First-principles data

Crystal; System; Method; Remark; Result
a-InGaZnO (In:Ga:Zn = 1:1:2); "Zn atom (bonded to 4 O; 2.74 Å from the defect) at an O vacancy holding one H (charge -1; as H on metal; the missing O was bonded to 2 In and 2 Zn; nearest metals Zn at 1.6 Å, In at 1.9 Å, Zn at 2.3 Å, In at 2.8 Å and Zn at 3.5 Å)"; DFT-r2SCAN; "not checked against measurements; a learned potential made the glass; metals trap two of the electrons, and in HSE06 such forms are almost never as stable as charge +1; without the cell's charged background, about 0.2 eV higher per unit of positive charge; with the core hole its sign may differ"; "Zn 1s BE shift (initial state only) vs. mean Zn BE of the defect-free film -0.05 eV; defect-induced initial-state shift in the Zn 1s binding energy of the same atom -0.10 eV"
surface-bound AlBr₂I on aluminum-terminated Al₃Ta(110); -; optB88-vdW//rev-vdW-DF2; the same calculation in rev-vdW-DF2 missed its lab check on binding energies; "adsorption Gibbs free energy ΔG_ads(T, p) at T = 200 °C and p = 10 Pa, harmonic approximation -1.11 eV; adsorption Gibbs free energy ΔG_ads(T, p) at T = 300 °C and p = 10 Pa, harmonic approximation -0.84 eV; adsorption Gibbs free energy ΔG_ads(T, p) at T = 400 °C and p = 10 Pa, harmonic approximation -0.57 eV"
the aqueous oxidation of the In-P bond of In(OH)2(H2O)-PH2 (a cluster model of InP) by H2O2 with H3O⁺; 3 further explicit waters, etchant at 1 mol/L, its parts already together, multistep oxidation; ωB97M-V/SMD//B3LYP-D4; "this method missed its lab check; probably too high, as this functional overestimates saddles with a long O-O bond; includes the metal's uptake of water; the metal may hold too few waters"; electronic energy of the first transition state relative to the separated reactants (P-O forms, O-O breaks and 2 H transfers) -6.8 kJ/mol
decomposition of adsorbed cyclic CH(SiH₃)CHCHCHCH to adsorbed cyclopentadienyl and adsorbed SiH₃ on the silicon-terminated (011) surface of IrSi (axes ordered b < a < c); -; RPBE//rev-vdW-DF2; not checked against measurements; surface reaction energy ΔE, each adsorbate in its own cell -0.74 eV
gas-phase dissociation GeMeBr2⁺ → GeBr2⁺ + CH3; -; ωB97M-V//ωB97X-D3(BJ); not checked against measurements; fragmentation energy at 0 K 3.44 eV
gaseous Hf(O)H2⁺; doublet, rearranged, cation of: dihydridooxohafnium; ωB97X-D3(BJ); -; "harmonic wavenumber of normal mode 1 of 6 in order of increasing frequency 422 1/cm; harmonic wavenumber of normal mode 2 of 6 in order of increasing frequency 438 1/cm; harmonic wavenumber of normal mode 3 of 6 in order of increasing frequency 498 1/cm; harmonic wavenumber of normal mode 4 of 6 in order of increasing frequency 827 1/cm; harmonic wavenumber of normal mode 5 of 6 in order of increasing frequency 1877 1/cm; harmonic wavenumber of normal mode 6 of 6 in order of increasing frequency 3890 1/cm"
gas-phase dissociative electron attachment e⁻ + Mg(OH)(OMe) → Mg(OH) + OCH3⁻; -; CCSD(T)//ωB97X-D3(BJ); not checked against measurements; thermochemical threshold Eth(0 K) 2.62 eV
isolated B⁰–Br⁰ atom pair; lowest-energy spin-unrestricted solution found; scalar-relativistic CCSD(T); unlike r2SCAN's; net number of unpaired electrons at 0.7 Å 0.00